Computed values

crystal, case, functional, max. KE of any other atom (E_PKA = 6.91 eV) [eV], max. KE of any other atom (E_PKA = 8.29 eV) [eV], max. KE of any other atom (E_PKA = 9.95 eV) [eV], max. KE of any other atom (E_PKA = 11.9 eV) [eV], max. KE of any other atom (E_PKA = 14.3 eV) [eV], max. KE of any other atom (E_PKA = 17.2 eV) [eV]
Sb₂Te₃, "Sb primary knock-on atom (PKA), tetradymite structure, bonded to 6 Te, 140-atom cell at 0 K, at r2SCAN+rVV10's lattice, kicked along [-1 0.39 0.61 0.14], 19° from pointing at a bonded neighbour, on a line that passes 1.0 Å from the Te atom 2.8 Å ahead", r2SCAN molecular dynamics, 4.4, 5.3, 6.4, 7.7, 9.2, 11.1